Simulation summary

| Formula | Symmetry | System | Theory | Result |
|---|---|---|---|---|
| Mg2NiTa2O8 | C2/m | temperature: 300, grain: 50, mass of: Ta, mass: 45.0 | Boltzmann equation in r²SCAN, with Ta's mass set to 45 | mean relative phonon linewidth at 300 K (BTE, r2SCAN, one element's mass changed) 2.74 %; relative coherence contribution to the lattice thermal conductivity at 300 K (BTE, r2SCAN, one element's mass changed) 7.10 %; relative weight of four-phonon processes in the scattering of heat-conducting phonons at 300 K after changing the mass of one atomic species (r2SCAN Boltzmann transport) 11.0 %; phonon mean free path at 50% cumulative lattice thermal conductivity at 300 K (BTE, r2SCAN, one element's mass changed) 27.3 nm |
| A15 Nb3Te | - | - | Eliashberg theory (on r²SCAN's linear response, with PBEsol's spin-orbit correction) | electronic heat capacity coefficient calculated with r2SCAN, after any correction for spin-orbit interaction 7.82 mJ/(mol K²); superconducting transition temperature from anisotropic Eliashberg theory in r2SCAN, including any correction for spin-orbit coupling 3.9 K; total EPC strength 0.63; r2SCAN superconducting transition temperature from isotropic Eliashberg theory including any spin-orbit correction 3.8 K; spread of the SC gap Δ(k) over the FS (r2SCAN, incl. any SOC correction) 31 %; r2SCAN London penetration depth λ_L in the clean limit, including any SOC correction 56 nm |
| MgAl10O16 | Cm | temperature: 300 | r2SCAN | κ_L along c at 300 K (r2SCAN-BTE) 21.96 W/mK |
| C2N2 | Pbca | - | HSE06 | valence band complexity factor N_v*K* from HSE06 1.1; smallest principal hole effective mass (HSE06) 2.58 m₀; largest principal hole effective mass (HSE06) 6.33 m₀; smallest HSE06-calculated vertical energy distance from the hole band to the next band near the VB edge 0.04 eV; assured valence-band Fermi surface complexity factor N_v*K* from HSE06 1.1; assured valence-band density of states effective mass at the HSE06 level 3.35 m₀ |